Computed values

formula, space group, system, functional, result, expt.
ordered AlP0.5Sb0.5, #160, -, PBE+D3(BJ), theoretical band-gap energy 0.5 eV, -
CsCl-type CsBr, Pm-3m, -, GGA-PBEsol, incompressibility 16 GPa, "bulk modulus 15.5 GPa (CsCl type, mean cation polyhedral modulus, equals crystal's by symmetry)"
Sn, #194, -, GGA-PBEsol, DOS within ~0.2 eV of E_F 0.050 states/eV per atom, -
ruthenium niobium oxide (RuNbO4), #14, -, MACE-MPA-0 (machine-learned potential), E_f -1.9 eV/atom, -
Ge5SiN8, Pm, +1.5% uniaxial strain along [010], GGA-PBE, longest Si–X distance (X = first-shell neighbor) 1.808 Å; average lateral strain -0.290 %, -
LiAsSe2, C2/m, started as C2/m, PBE+D3, incompressibility 28 GPa, -
TiCoAgAl intermetallic, #99, under biaxial strain of -2.4% in the (001) plane, GGA-PBEsol, DOS within ~0.2 eV of E_F 0.865 states/eV per atom; E_strain 6.324 meV atom⁻¹; average in-plane stress (tensile positive) -3.217 GPa, -
Ti4Co7Ge3Si3, #160, under 2 GPa, r²SCAN, volume per atom 12 A^3/atom, -